Computed values

r2SCAN predicts that a (010) slab of Ga2SSe2 (space group Cm) (film thickness 7.5 Å) has a computed Eg of 2.50 eV.
OFR2 predicts that IrSbAs (space group P2_1/c) has a computed Eg of 0.82 eV. Experimentally, IrSbAs (phase not stated) has a band gap of 0.4 eV (ceramic, thermal gap, approximate, from data up to 800 K, resistivity vs temperature).
HISS gives a (100) slab of NbNi2Si2 (space group I4/mmm) (film thickness 5.4 Å) a computed Eg of 0.00 eV.
HSE06 gives a (010)-oriented film of CaInBr3 (roughly 14 Å in thickness, outermost In sites occupied by Ag) a computed Eg of 3.73 eV.
HSE06 predicts that the (101) surface of AuAg2S2 (space group I4/mmm) (7.2 Å film) has a computed Eg of 0.00 eV.
r2SCAN+rVV10 predicts that the (010) surface of V3C (space group Pnma) (9.8 Å film) has a computed Eg of 0.00 eV.
r2SCAN gives the (100) surface of SrScIn (space group P4/nmm) (7.4 Å film) a computed Eg of 0.00 eV.
PBEsol gives a (10-10)-oriented film of Ta2Fe3Co (around 12 Å in thickness, indices relative to the ordered structure's axes, outermost Fe exchanged for Mo) a computed Eg of 0.00 eV.